Computed values

According to r2SCAN+U, MoScO3 (space group R3c) has a maximum altermagnetic splitting ΔE_max of 0.20 eV, a mean altermagnetic spin-splitting energy ⟨ΔE⟩ of 0.032 eV and an E(lowest non-altermagnetic order) − E(lowest altermagnetic order) of 10.7 meV per magnetic atom.
At the r2SCAN+U level, TiNiLi2O4 (space group Imma) shows a maximum altermagnetic splitting ΔE_max of 0.36 eV, a mean altermagnetic spin-splitting energy ⟨ΔE⟩ of 0.050 eV and an E(lowest non-altermagnetic order) − E(lowest altermagnetic order) of 34.5 meV per magnetic atom.
At the r2SCAN+U level, NaCoO2 (space group Pna21) shows a maximum altermagnetic splitting ΔE_max of 0.13 eV, a mean altermagnetic spin-splitting energy ⟨ΔE⟩ of 0.030 eV and an E(lowest non-altermagnetic order) − E(lowest altermagnetic order) of 38.2 meV per magnetic atom.
According to r2SCAN+U+rVV10, Mn2BrCl3 (space group P21) has a maximum altermagnetic splitting ΔE_max of 0.36 eV, a mean altermagnetic spin-splitting energy ⟨ΔE⟩ of 0.073 eV and an E(lowest non-altermagnetic order) − E(lowest altermagnetic order) of 8.0 meV per magnetic atom.
At the r2SCAN+U level, CoO (space group P42/mmc) shows a maximum altermagnetic splitting ΔE_max of 1.40 eV, a mean altermagnetic spin-splitting energy ⟨ΔE⟩ of 0.302 eV and an E(lowest non-altermagnetic order) − E(lowest altermagnetic order) of 21.8 meV per magnetic atom.
According to r2SCAN+U, Ni2AgF6 (space group P21/c) has a maximum altermagnetic splitting ΔE_max of 0.21 eV, a mean altermagnetic spin-splitting energy ⟨ΔE⟩ of 0.028 eV and an E(lowest non-altermagnetic order) − E(lowest altermagnetic order) of 5.3 meV per magnetic atom.
At the r2SCAN level, RuLuCa2O6 (space group Pna21) shows a maximum altermagnetic splitting ΔE_max of 0.09 eV, a mean altermagnetic spin-splitting energy ⟨ΔE⟩ of 0.013 eV and an E(lowest non-altermagnetic order) − E(lowest altermagnetic order) of 6.5 meV per magnetic atom.
According to r2SCAN+U, Fe2CoO2F4 (space group P42/mnm) has a maximum altermagnetic splitting ΔE_max of 0.38 eV and a mean altermagnetic spin-splitting energy ⟨ΔE⟩ of 0.102 eV.
According to r2SCAN+rVV10, orthorhombic perovskite CrScO3 has a maximum altermagnetic splitting ΔE_max of 0.16 eV, a mean altermagnetic spin-splitting energy ⟨ΔE⟩ of 0.018 eV and an E(lowest non-altermagnetic order) − E(lowest altermagnetic order) of 1.1 meV per magnetic atom.
At the r2SCAN+U level, BiCrO3 (space group Pnma) shows a maximum altermagnetic splitting ΔE_max of 0.23 eV, a mean altermagnetic spin-splitting energy ⟨ΔE⟩ of 0.038 eV and an E(lowest non-altermagnetic order) − E(lowest altermagnetic order) of 3.4 meV per magnetic atom.
According to r2SCAN, MnC2N2 (space group P42nm) has a maximum altermagnetic splitting ΔE_max of 0.04 eV, a mean altermagnetic spin-splitting energy ⟨ΔE⟩ of 0.010 eV and an E(lowest non-altermagnetic order) − E(lowest altermagnetic order) of 0.2 meV per magnetic atom.
According to r2SCAN+rVV10, Mn4Te3S (space group Cmcm) has a maximum altermagnetic splitting ΔE_max of 0.33 eV, a mean altermagnetic spin-splitting energy ⟨ΔE⟩ of 0.071 eV and an E(lowest non-altermagnetic order) − E(lowest altermagnetic order) of 18.2 meV per magnetic atom.
At the r2SCAN+U level, cotunnite-type MnF2 shows a maximum altermagnetic splitting ΔE_max of 0.05 eV, a mean altermagnetic spin-splitting energy ⟨ΔE⟩ of 0.007 eV and an E(lowest non-altermagnetic order) − E(lowest altermagnetic order) of 1.2 meV per magnetic atom.
According to r2SCAN+rVV10, Mn2PCl (space group P4mm) has a maximum altermagnetic splitting ΔE_max of 1.26 eV, a mean altermagnetic spin-splitting energy ⟨ΔE⟩ of 0.468 eV and an E(lowest non-altermagnetic order) − E(lowest altermagnetic order) of 18.1 meV per magnetic atom.
According to r2SCAN+rVV10, WNa3Cl6 (space group P21/c) has a maximum altermagnetic splitting ΔE_max of 0.02 eV, a mean altermagnetic spin-splitting energy ⟨ΔE⟩ of 0.003 eV and an E(lowest non-altermagnetic order) − E(lowest altermagnetic order) of 0.1 meV per magnetic atom.
According to r2SCAN+U, NiRbPO4 (space group Pna21) has a maximum altermagnetic splitting ΔE_max of 0.12 eV, a mean altermagnetic spin-splitting energy ⟨ΔE⟩ of 0.013 eV and an E(lowest non-altermagnetic order) − E(lowest altermagnetic order) of 0.7 meV per magnetic atom.